DFT results

compound; space group; system; theory; remark; S (900 K, doping 1e+18 cm⁻³) [μV K⁻¹]; S (900 K, doping 1e+19 cm⁻³) [μV K⁻¹]; S (900 K, doping 1e+20 cm⁻³) [μV K⁻¹]; S (900 K, doping 1e+21 cm⁻³) [μV K⁻¹]
Ag1 Cu1 Hg1 S4 Si1; I4̄; p-type transport; r2SCAN+SOC; The undoped crystal's own electrons and holes change the coefficient by 10 μV/K or more up to 10¹⁸ per cm³ at 600 K and up to 10¹⁹ at 900 K, and the second set's often at heavier doping and lower temperature too. Those values, of which some even have their sign reversed, hang on the gap, and on giving electrons and holes the same relaxation time. r2SCAN usually makes a gap too narrow. HSE06 gives these bands a gap of 1.45 eV; -226; 270; 414; 224